First-principles data

rev-vdW-DF2 gives the surface reaction CH3CH(CH3)NC(CH2)NCH(CH3)CH3_ads → CH3CH(CH3)NC(CH)NCH(CH3)CH3_ads + H_ads on CoSi2(110), Co/Si termination (remark: not checked against measurements) a ΔE of reaction with adsorbates at infinite separation of -0.13 eV. r²SCAN with semicore states gives an O atom (bonded to 3 In and 1 Zn at 1.97 to 2.24 Å) in amorphous In-Ga-Zn oxide (In:Ga:Zn = 3:1:1) (defect-free, quenched sample 8) (remark: such values missed their lab check; a learned potential made the glass) a ¹⁷O quadrupolar coupling constant C_Q of -1.60 MHz. HSE06 gives a pair made of a Na interstitial defect and a substitutional N impurity at the O site in alpha-quartz silica (charge -1, spin 1/2, about C1 symmetry, nucleus: O with 2 Si at 1.60 to 1.66 Å, 1.66 Å from the atom with the most spin) (remark: this charge is never the stable one) a ¹⁷O principal hyperfine coupling constant (smallest in magnitude) of -26.5 MHz, an intermediate-magnitude principal value of the ¹⁷O hyperfine tensor of -26.8 MHz, a principal component of A(¹⁷O) with the largest absolute value of -39.1 MHz and an A_iso^core(¹⁷O) of 2.64 MHz. r²SCAN+rVV10 predicts that the etch step Cl2(g) → Cl (on a further Si and its neighbour Si) + Cl (on the site's own Si), with the surface's Si-Si parted (the first reaction of Cl2 near the Si-Si chain bond of (*Si)(*SiF)2SiF) on F/Si(110) at a coverage of one F on every top-layer Si atom (cell area 1.25 nm²) (remark: its k-points omit Γ, so the gap may be too wide) has a position of the slab's highest filled level prior to reaction, with the vacuum level set to zero of -7.02 eV and a slab LUMO energy vs. vacuum before the reaction step of -5.02 eV. rev-vdW-DF2//r²SCAN+rVV10 gives the etch step (*N)2Si(OH)2 + H2O(g) → (*N)Si(OH)3 + *NH (H2O breaking the Si-N back bond; once the site has reacted with 1 H2O; the site also has a dative bond to *NH2) on β-Si3N4(0001) surface with 6.0 OH groups and 6.0 NH groups per nm² (cell area 1.50 nm²) (remark: r2SCAN+rVV10 missed its lab check on barriers; a higher saddle may lie on the way; includes the relief of any strain from the step before; the surface is metastable, as it has a lower form) an E(TS) − E(adsorbed reactants) of 1.21 eV and a TS energy relative to isolated reactants of 0.48 eV. DD-PBE0 on HSE06 geometries gives a pair made of a substitutional Zr impurity at the La site and a substitutional N impurity at the O site in hexagonal lanthana (space group P-3m1, #164) (charge +3, spin 1/2, on the O site with 4 La at a mean 2.39 Å, about C1 symmetry, nucleus: O with 1 N at 1.36 Å and 5 La at 2.61 to 2.94 Å, 1.36 Å from the atom with the most spin) an isotropic ¹⁷O hyperfine constant A_iso of -22.0 MHz, an anisotropic part b of the ¹⁷O hyperfine interaction (A∥ = a_iso + 2b) of -39.6 MHz, a ¹⁷O quadrupolar coupling constant C_Q of -10.3 MHz and a ∫(ρ↑ − ρ↓) dV over the atom's Voronoi cell of 0.228 electrons. HSE06 ΔSCF on r²SCAN+rVV10 geometries gives a Cl atom (in C2H6ClSi; bonded to Si, and to Hf of the surface) of reacted SiMe2Cl2 (split into C2H6ClSi (on Hf and O) and Cl (on Hf)) on (-111)-oriented monoclinic HfO2 after surface hydroxylation (2.3 × 10¹⁴ terminal and 2.3 × 10¹⁴ bridging OH groups/cm²) (surface coverage 0.76 nm⁻²) (remark: its lab check passed, but had no case like this; other products may be lower) a Cl 2p3/2 binding energy (referenced to the vacuum level of the adsorbate-free surface, calibrated to one measured line) of 204.79 eV. PBEsol gives the band of the symmetric C-H stretch of CH3 bonded to C (one mode per cell) at the reacting site after the step Ru(EtCp)2 → C14H17Ru* + H* (Ru(EtCp)2 dissociates at a C-H bond of an ethyl's CH3) on Ir(111) (clean) (1.0 nm² surface cell) (remark: not checked against measurements; the product may have lower forms) an I_IR per cell (E ⊥ surface) of 2.8 km/mol. LAK on r²SCAN geometries predicts that an H atom (neighbours Zn at 1.64 Å (which has 3 O), In at 2.15 Å (4 O); nearest O at 2.78 and 2.79 Å) at an O vacancy holding one H (charge 0; as H on metal; the missing O was bonded to 2 In and 2 Zn; nearest metals In at 1.9 Å, Zn at 2.2 Å, In at 2.3 Å, Zn at 2.3 Å and In at 3.3 Å) in amorphous mixed oxide of indium, gallium and zinc in the atomic proportions 4:2:3 (remark: not checked against measurements; a learned potential made the glass; this form is never the stable one in HSE06) has an A_iso(¹H) of 102 MHz, a principal ¹H hyperfine coupling constant of least magnitude of 100 MHz, a ¹H hyperfine interaction along the principal axis of second-strongest coupling of 101 MHz and a principal hyperfine parameter A_ii of ¹H (largest in magnitude) of 106 MHz. HSE06 gives a pair made of a substitutional Zr impurity at the Y site and a substitutional Hf impurity at the Y site in cubic yttria (charge +1, spin 1/2, on the Y site with 6 O at a mean 2.28 Å and the Y site with 6 O at a mean 2.28 Å, about C1 symmetry, nucleus: O with 1 Hf at 2.09 Å, 1 Zr at 2.21 Å and 2 Y at 2.37 to 2.44 Å, 2.21 Å from the atom with the most spin) an isotropic ¹⁷O hyperfine constant A_iso of -13.2 MHz, an anisotropic part b of the ¹⁷O hyperfine interaction (A∥ = a_iso + 2b) of -4.08 MHz, a ¹⁷O quadrupolar coupling constant C_Q of 0.85 MHz, a quadrupolar asymmetry parameter η_Q of 0.75, a ∫(ρ↑ − ρ↓) dV over the atom's Voronoi cell of 0.074 electrons and an atomic s spin population ρ_s (PAW sphere) of 0.001 electrons. PBEsol on HSE06 geometries gives a pair made of a substitutional N impurity at the O site and a substitutional Al impurity at the Zr site in ordered Hf0.5Zr0.5O2 (space group Pc, #7) (polar orthorhombic phase, Hf and Zr in alternate (001) planes, charge +1, spin 1/2, on the O site with 1 Hf and 2 Zr at a mean 2.11 Å, about C1 symmetry, nucleus: N with 1 O at 1.41 Å, 1 Al at 1.93 Å and 1 Hf at 2.34 Å, part of the defect and with the most spin) an isotropic hyperfine parameter A_iso of ¹⁴N of 21.9 MHz, a nitrogen-14 anisotropic hyperfine parameter (A∥ − a)/2 of 38.3 MHz, a ¹⁴N nuclear quadrupole coupling constant of -6.21 MHz and a ∫(ρ↑ − ρ↓) dV over the atom's Voronoi cell of 0.749 electrons. PBEsol gives aluminum-doped tetragonal ZrO2 (space group P42/nmc) with Al on 12.5% of its cation sites and compensating vacancies on 3.12% of its O sites (polar-phase (111) in-plane lattice, ε_∥ = 0%, this phase in its lowest-energy epitaxial orientation, single quasirandom Zr28Al4O62 supercell) (remark: not checked against measurements; the tetragonal cell is distorted, and is tetragonal only on average) a shortest lattice parameter of the pseudocubic cell of 5.037 angstrom, an intermediate-length cell edge in the pseudocubic setting of 5.074 angstrom and a longest pseudocubic lattice constant of 5.168 angstrom. DD-r²SCAN gives a substitutional Ti impurity at the Al site in rhombohedral LAO (space group R-3c, #167) (global-minimum configuration found for each charge state) (remark: rough, as the host's stress is far from linear; not checked against measurements) a pressure coefficient of the (+1/0) charge transition level with respect to the valence band edge of 22 meV/GPa and a d(E_C − E_T)/dp, +1/0 level of -30 meV/GPa. r²SCAN+rVV10 gives OH adsorbed on AlN(0001), with OH on three in four of the top Al atoms and H2O on the rest (coverage 1.00 per nm², reacted: OH2 (with H from the surface, unbound)) (remark: the slab has an unscreened polarization field; the surface is metastable, as it has a lower form) a shortest O(adsorbate)-H(surface) bond length of 1.05 angstrom and a shortest H-bond donated by the adsorbate (O–H···O, H···acceptor distance) of 1.45 angstrom. HSE06 predicts that Al on Ga's site next to a vacancy of O in β-Ga2O3 (space group C2/m) (on the O site with 3 Ga neighbours at a mean 1.91 Å and the Ga site with 6 O neighbours at a mean 2.00 Å, net spin 1 μB at charge +1 and 0 μB at charge 0, in a metastable form at charge 0) (remark: one charge is never the lowest (negative U); the pair isn't bound at some charges; such values missed their lab check) has a structural relaxation energy of the q = +1 state from the atomic positions of the q = 0 state of 1.80 eV, a Huang–Rhys factor for lattice relaxation after the charge-state change 0 → +1, evaluated in charge state +1 of 64, an effective phonon frequency ħΩ for charge state +1 in the +1/0 configuration coordinate diagram of 25 meV, a structural relaxation energy of the q = 0 state from the atomic positions of the q = +1 state of 1.27 eV, a Huang–Rhys factor for lattice relaxation after the charge-state change +1 → 0, evaluated in charge state 0 of 47 and an effective phonon frequency ħΩ for charge state 0 in the +1/0 configuration coordinate diagram of 22 meV. PBEsol gives gallium diffusion along the Σ5 (310)[001] symmetric tilt grain boundary in fcc rhodium (remark: the same calculation in r2SCAN missed its lab check; may depend on the cell's width) a sum of migration energy along [001] and any defect formation energy of 2.23 eV, an activation energy difference relative to bulk diffusion, along the easiest direction of -2.06 eV and a segregation-corrected activation energy difference, Q_gb + E_seg − Q_bulk (easiest direction) of -2.41 eV. PBE0-D3(BJ)//ωB97X-D3(BJ) gives the product-side complex along the gas-phase abstraction path from RhH(PF3)4 + CH3 to Rh(PF3)4 + CH4 (multiplicity = 2) (remark: not checked against measurements) a H_rel (298 K, separated reactants as zero) of -124.6 kJ mol⁻¹. rev-vdW-DF2 gives TiF4 on Cl-covered, Si-terminated TiSi2(111) (C54 phase, Cl coverage 10.3 nm⁻²) (supercell area of 1.36 nm²) (remark: the surface itself rearranges; the layer rearranges into a lower form than its reference; may include a further rebuilding of the surface) a net Bader charge of the adsorbate of -0.04 e, an adsorption-induced work function change of 0.12 eV and a highest harmonic wavenumber of the adsorbate of 765 1/cm. DD-PBE0 on HSE06 geometries predicts that a pair made of a substitutional Ga impurity at the Ti site and a substitutional Al impurity at the Ti site in rutile titanium dioxide (charge -1, spin 1/2, about C1 symmetry, nucleus: Ga with 6 O at 1.94 to 2.06 Å, part of the defect, 2.06 Å from the atom with the most spin) (remark: this charge is never the stable one; the isotropic part lacks core polarization) has a Fermi contact term for ⁶⁹Ga of -52.2 MHz and a b(⁶⁹Ga) (axial hf term, A∥ = a + 2b) of -0.73 MHz. r²SCAN molecular dynamics predicts that the W recoil in tungsten disulfide (2H polytype, coordination 6 to S, 150-atom box at 0 K, r2SCAN+rVV10-relaxed lattice, recoil direction about 3° from [10-10], 65° away from a neighbour bond, impact parameter 1.4 Å relative to the W atom 2.8 Å ahead, single 35.7 eV recoil trajectory) has a distance of the primary knock-on atom (PKA) from its initial position at 96.46 fs of 2.49 angstrom, a distance of the primary knock-on atom (PKA) from its initial position at 144.02 fs of 2.82 angstrom, a distance of the primary knock-on atom (PKA) from its initial position at 213.03 fs of 3.00 angstrom, a distance of the primary knock-on atom (PKA) from its initial position at 317.05 fs of 2.83 angstrom, a distance of the primary knock-on atom (PKA) from its initial position at 470.63 fs of 2.78 angstrom and a distance of the primary knock-on atom (PKA) from its initial position at 707.81 fs of 2.37 angstrom. LC-ωPBE-D3(BJ)/SMD//B3LYP-D4 predicts that OH⁻-induced Si–H bond rupture in SiH(SiH3)F-H (a molecular model of silicon) in aqueous media (plus 3 explicit H2O, etchant conc. 1 M, proceeding associatively) (remark: this method missed its lab check; the change with temperature is unreliable; another path, with a much lower barrier, may be taken instead; rough, as its top isn't a saddle) has a log10 of the Eyring rate constant per bond (s⁻¹) at 80 °C and 1 M etchant of 6.6. r2SCAN predicts that a Ga atom (bonded to 4 O; 3.30 Å from the defect) at an O vacancy holding one H (charge -1; as H on metal; the missing O was bonded to 1 In, 1 Ga and 1 Zn; nearest metals In at 1.6 Å, Zn at 1.9 Å, Ga at 2.1 Å, Ga at 3.1 Å and Ga at 3.3 Å) in amorphous mixed oxide of indium, gallium and zinc in the atomic proportions 1:2:1 (remark: not checked against measurements; a learned potential made the glass; it may ionize in a larger cell; metals trap two of the electrons, and in HSE06 such forms are almost never as stable as charge +1; includes a lasting rearrangement of the glass; without the cell's charged background, about 0.2 eV higher per unit of positive charge; with the core hole its sign may differ) has a Ga 1s BE shift (initial state only) vs. mean Ga BE of the defect-free film of -0.05 eV and a change in the atom's initial-state Ga 1s binding energy on introducing the defect of -0.05 eV. r²SCAN with HSE06 band edges gives a substitutional Sr impurity at the Ga site in ordered Ga0.125Al0.875N (space group Cm, #8) (alloy with an ordered atomic arrangement) (remark: a further charge may be stable; this method missed its lab check) a most positive thermodynamically stable charge state of 0.00 e and a lowest charge state that is stable of -1 e. r²SCAN with semicore states gives a Zn atom (bonded to 4 O at 1.91 to 2.01 Å) in amorphous mixed oxide of indium, gallium and zinc in the atomic proportions 2:1:2 (melt-quench model no. 6, without defects) (remark: such values missed their lab check; a learned potential made the glass) a nuclear quadrupole coupling constant C_Q of ⁶⁷Zn of 22.7 MHz. ωB97X-D3(BJ) gives the entrance-channel complex of the gas-phase W(OH)3Br2 + H2O → W(OH)4Br + HBr protolysis (multiplicity = 2) a ΔS(298 K, 1 bar) relative to separated reactants of -138.0 J/(mol K), a Hirshfeld group charge Q of the atoms originating from the first reactant of -0.20 e and an integrated spin density on the atoms of reactant 1 of 0.98. r²SCAN+rVV10 gives a 3-atom Nb cluster on bare NiAl(110) (unreacted with the surface) (remark: this method missed its lab check) an energy difference between heaped or upright and flat-lying structures (former minus latter) of 2.02 eV. LAK on r²SCAN geometries predicts that an In atom (bonded to 5 O; 3.47 Å from the defect) at interstitial H (charge +1; as a hydroxyl; nearest metals Zn at 2.3 Å, Ga at 2.5 Å, Ga at 2.6 Å, Zn at 2.7 Å and Ga at 3.1 Å) in amorphous mixed oxide of indium, gallium and zinc in the atomic proportions 1:3:6 (remark: such values missed their lab check, which had only other elements; a learned potential made the glass) has a ¹¹⁵In quadrupolar coupling constant C_Q of 248 MHz. r2SCAN gives a Zn atom (bonded to 4 O; 3.15 Å from the defect) at an O vacancy holding one H (charge -1; as H on metal; the missing O was bonded to 1 In, 2 Ga and 1 Zn; nearest metals Ga at 1.8 Å, Ga at 2.2 Å, In at 2.5 Å, Ga at 3.0 Å and Zn at 3.2 Å) in amorphous mixed oxide of indium, gallium and zinc in the atomic proportions 3:2:1 (remark: not checked against measurements; a learned potential made the glass; it may ionize in a larger cell; metals trap two of the electrons, and in HSE06 such forms are almost never as stable as charge +1; includes a lasting rearrangement of the glass; without the cell's charged background, about 0.2 eV higher per unit of positive charge; with the core hole its sign may differ) a Zn 1s BE shift (initial state only) vs. mean Zn BE of the defect-free film of 0.10 eV and a change in the atom's initial-state Zn 1s binding energy on introducing the defect of 0.15 eV. DD-RSH-CAM predicts that Bi on Se's site in MgZnSe2 (space group P-4m2) (an ordered alloy) has a minimum Bi–Se interatomic distance in charge state +3 of 2.75 angstrom, a Bi dopant offset from the lattice site at q = +3 of 1.21 angstrom, a minimum Bi–Zn interatomic distance in charge state +1 of 2.70 angstrom, a Bi dopant offset from the lattice site at q = +1 of 0.51 angstrom, a minimum Bi–Zn interatomic distance in charge state 0 of 2.64 angstrom and a Bi dopant offset from the lattice site at q = 0 of 0.11 angstrom. rev-vdW-DF2 predicts that Bi4 cluster adsorbed on clean InP(110) (unreacted with the surface) (remark: the same calculation in r2SCAN+rVV10 missed its lab check) has an energy difference between heaped or upright and flat-lying structures (former minus latter) of 0.46 eV. r²SCAN+rVV10 gives the band of the rock of CH3 bonded to N (mixed with the antisymmetric N-C stretch of CH3 bonded to N; the 4th highest in wavenumber of 4 such; one mode per cell) at the reacting site before the step NMe2* + H* → HNMe2 (earlier: HNMe2 dissociates at a bond to H) on Mo(110) (clean) (1.1 nm² surface cell) (remark: such values missed their lab check in r2SCAN+rVV10) a wave number (harmonic) of 1023 1/cm and a harmonic vibrational frequency upon H-to-D isotopic substitution of 795 1/cm. r²SCAN-D4//ωB97X-D3(BJ) predicts that the gas-phase dissociation InCl2(hmds) → InCl(hmds) + Cl (hmds: bis(trimethylsilyl)amido) (remark: not checked against measurements) has a BDE at 0 K of 3.81 eV.